First-principles data

m-HfO2, Nb_Hf-Lu_Hf complex, charge -1, spin 1/2, about C1 symmetry, nucleus: O with 1 Hf at 2.01 Å, 1 Nb at 2.02 Å and 1 Lu at 2.25 Å, 2.02 Å from the atom with the most spin
functional: r2SCAN on HSE06 geometries
e²qQ/h for ¹⁷O: -1.68 MHz
N↑ − N↓ in the atom's Voronoi cell: 0.039 electrons

interstitial O near the interface of amorphous Al2O3 on amorphous InGaZn4O7, 0.7 Å into the amorphous Al2O3 from interface 1, bonded to 1 Al + 3 Zn at charge +1, bonded to 1 Al + 1 Ga + 1 Zn at charge -2
functional: HISS
remark: one site in one model; the defect moves or rebonds away from this site; not converged with the cell's size; its depth differs with its charge; the same calculation in HSE06 missed its lab check
thermodynamic transition level ε(+1/0) relative to the valence band maximum of amorphous InGaZn4O7: 1.41 eV

rhombohedral Bi2Te3 (R-3m), Sc on Bi's site
functional: HSE
remark: this method missed its lab check
only stable charge state q: 0.00 e

YAG (Y3Al5O12), Ni_Y, under the most favourable growth conditions for the dopant, Δμ_Ni = -1.31 eV and Δμ_Y = -8.35 eV relative to the elemental phases
functional: r2SCAN with HSE06 band edges
remark: not checked against measurements
defect formation energy of the +1 charge state for E_F at the valence band edge: 1.36 eV
defect formation energy of the 0 charge state for E_F at the valence band edge: 2.47 eV
defect formation energy of the -1 charge state for E_F at the valence band edge: 4.29 eV
defect formation energy of the -2 charge state for E_F at the valence band edge: 9.37 eV

cubic Y2O3 (Ia-3), F_O-Al_Y complex, defect charge -1, C1 point symmetry
functional: RPBE at r2SCAN's lattice
remark: the structure may be metastable in r2SCAN
mean separation of the defect's aluminum atom from 3 neighbouring oxygen atoms: 1.849 Å
mean separation of the defect's fluorine atom from 2 neighbouring yttrium atoms: 2.285 Å

α-cristobalite SiO2(101) with a single-silanol density of 4.9 nm⁻², gain peak (mostly the O-H stretch of weakly hydrogen-bonded OH bonded to Si) in the infrared difference spectrum (after less before, reacting groups only, field normal to the surface, 20 cm-1 line width) of the step O-H* + Ru(EtCp)(dmpd) → O-Ru(dmpd)* + EtCpH (dmpd = 2,4-dimethylpentadienyl), lateral cell size 1.6 nm²
functional: r2SCAN+rVV10
remark: such values missed their lab check in r2SCAN+rVV10; the product may have lower forms
harmonic vibrational wavenumber ν̃: 3414 cm⁻¹

amorphous Si2N2O with 1.7 NH2, 3.4 OH and 3.4 NH per nm², etch step (*N)(*O)2Si(NH2) + H2O(g) → (*N)(*O)2Si(OH) + NH3(g) (H2O replacing NH2), at the Si that starts bonded to O at 1.63, O at 1.64, N at 1.71 and N at 1.72 Å, whose 1.71 Å bond breaks, 1.18 nm² cell
functional: r2SCAN+rVV10
remark: its edge-sharing tetrahedra may be unusually reactive; one patch of a glass that a learned potential made; one site of one small amorphous model; the surface is metastable, as it has a lower form
zero-point energy correction to the reaction energy from separated reactants to separated products: 0.04 eV

an Al vacancy near the interface of SiO2 on the polar faces of Al0.25Ga0.75N, 5.8 Å into the Al0.25Ga0.75N from interface 1, the metal face, (0001), of Al0.25Ga0.75N against SiO2, at a site bonded to 4 N
functional: TASK
remark: one site in one model; the defect moves or rebonds away from this site; not converged with the cell's size; a broken-symmetry spin state; the same calculation in HSE06 missed its lab check
effective correlation energy U_eff at charge state +1: -0.09 eV